1. W/o-Hf0.5Zr0.5O2/W stack in short circuit ((001)-oriented Pca2_1 film, (110)-oriented metal), 8 cation planes thick, ordered alloy, bcc W strained to fit the film, abrupt single-domain model, polarization counted from cubic fluorite, polarized from bottom to top, with one added H atom between cation planes 6 and 7 from the bottom, one per 79 Å², neutral cell: PBEsol with a finer k-mesh on r²SCAN+rVV10 geometries (remark: not checked against measurements) uncorrected formation energy of the extra H referenced to H2 at 0 K 0.71 eV